Simulation summary

| Crystal | System | Theory | Remark | Result |
|---|---|---|---|---|
| Pt substituting for one Ir atom 0.7 Å beneath the stepped Ir(211) surface | - | BEEF-vdW on rescaled rev-vdW-DF2 geometries | the same calculation in rev-vdW-DF2 missed its lab check on pure metals | Pt-for-Ir substitution energy vs. solid platinum and iridium -0.19 eV; ΔE_seg (this site minus the equivalent site at 4.6 Å depth) -0.47 eV |
| one Ni atom replacing one Si atom 4.4 Å under the Si-terminated (112) face of WSi2 in its tetragonal form | - | RPBE on rescaled rev-vdW-DF2 geometries | the same calculation in rev-vdW-DF2 missed its lab check on pure metals | substitutional defect formation energy E_f (μ_Ni from ferromagnetic bulk Ni, μ_Si from bulk Si) 1.39 eV |
| bromine replacing one titanium atom 4.2 Å below the silicon-terminated (021) face of C49-TiSi2 | axes a < c < b, Br relaxes off the site | r2SCAN+rVV10 on rescaled rev-vdW-DF2 geometries | the same calculation in rev-vdW-DF2 missed its lab check on pure metals; the real surface would probably be partly covered by its own adatoms | E_sub (Br from HBr(g) − ½H2(g), Ti to Ti(s)) 7.27 eV |
| single C-for-Si substitution in the terminating Co/Si plane of CoSi(100) | - | rev-vdW-DF2 | this method missed its lab check on pure metals; the clean slab may be magnetic | formation energy of substitutional C at the Si site with respect to CH4(g) − 2 H2(g) and Si(s) 3.52 eV |
| I_W in the outermost atomic layer of W(110) | I moves off-site on relaxation | rev-vdW-DF2 | this method missed its lab check on pure metals | E_sub (I from HI(g) − ½H2(g), W to W(s)) -1.29 eV; ΔE_seg (this site minus the equivalent site at 4.4 Å depth) -5.89 eV |
| single As dopant replacing a host atom 5.2 Å under the Rh(110) surface | - | RPBE on rescaled rev-vdW-DF2 geometries | the same calculation in rev-vdW-DF2 missed its lab check on pure metals | substitution energy of As for Rh (As referenced to gas-phase AsH3 minus 3/2 H2, Rh to solid Rh) -0.51 eV |
| Bi on Pd's site in amorphous Pd78Cu6Si16 | mean over sites | r²SCAN | not checked against measurements; a learned potential made the glass | ΔE_sub, reference: bulk Bi, bulk Pd 0.59 eV |
| single Ge dopant replacing a host atom 4.2 Å under the Ru(0001) surface | - | rev-vdW-DF2 | this method missed its lab check on pure metals | Ge-for-Ru substitution energy vs. solid germanium and ruthenium 0.31 eV |
| Ru in place of one Al atom in the top plane of the Al-terminated Al3Ta(110) surface | - | rev-vdW-DF2 | this method missed its lab check on pure metals | Ru-for-Al substitution energy vs. solid ruthenium and aluminum 1.06 eV; ΔE_seg (this site minus the equivalent site at 5.3 Å depth) 0.32 eV |
| Nb_Al in IrAl(110) (Al/Ir-terminated, site depth 2.2 Å) | - | RPBE on rescaled rev-vdW-DF2 geometries | the same calculation in rev-vdW-DF2 missed its lab check on pure metals | Nb-for-Al substitution energy vs. solid niobium and aluminum 0.90 eV; ΔE_seg (this site minus the equivalent site at 4.4 Å depth) -0.64 eV |
| B in place of one Al atom in the top plane of the Al-terminated Al3Ti(110) surface | - | r2SCAN+rVV10 on rescaled rev-vdW-DF2 geometries | the same calculation in rev-vdW-DF2 missed its lab check on pure metals | substitution energy of B for Al (B referenced to gas-phase BH3 minus 3/2 H2, Al to solid Al) 0.43 eV; ΔE_seg (this site minus the equivalent site at 5.4 Å depth) -0.68 eV |
| Sb_Mo substitutional defect in the outermost plane of the stepped Mo(321) facet | - | RPBE on rescaled rev-vdW-DF2 geometries | the same calculation in rev-vdW-DF2 missed its lab check on pure metals | substitution energy of Sb for Mo (Sb referenced to gas-phase SbH3 minus 3/2 H2, Mo to solid Mo) -3.36 eV; ΔE_seg (this site minus the equivalent site at 4.0 Å depth) -3.28 eV |
| single Sb dopant replacing a host atom 2.3 Å under the Pt(111) surface | - | r2SCAN+rVV10 on rescaled rev-vdW-DF2 geometries | the same calculation in rev-vdW-DF2 missed its lab check on pure metals | substitution energy of Sb for Pt (Sb referenced to gas-phase SbH3 minus 3/2 H2, Pt to solid Pt) -2.48 eV; ΔE_seg (this site minus the equivalent site at 4.6 Å depth) -0.34 eV |
| single Cu-for-Ru substitution 4.2 Å under the mixed Al–Ru termination of RuAl(110) | - | r2SCAN+rVV10 on rescaled rev-vdW-DF2 geometries | the same calculation in rev-vdW-DF2 missed its lab check on pure metals; the slab may have a lower magnetic state | Cu-for-Ru substitution energy vs. solid copper and ruthenium 0.30 eV |
| substitutional Cl at the Si site 2.1 Å below the Sc-terminated ScSi(010) surface | axes c < a < b | RPBE on rescaled rev-vdW-DF2 geometries | the same calculation in rev-vdW-DF2 missed its lab check on pure metals; run without spin, though it may be magnetic | E_sub (Cl from HCl(g) − ½H2(g), Si to Si(s)) 1.28 eV |
| single P-for-Si substitution in the terminating Co/Si plane of CoSi2(110) | - | RPBE on rescaled rev-vdW-DF2 geometries | the same calculation in rev-vdW-DF2 missed its lab check on pure metals | substitution energy of P for Si (P referenced to gas-phase PH3 minus 3/2 H2, Si to solid Si) -0.25 eV; ΔE_seg (this site minus the equivalent site at 3.8 Å depth) -0.52 eV |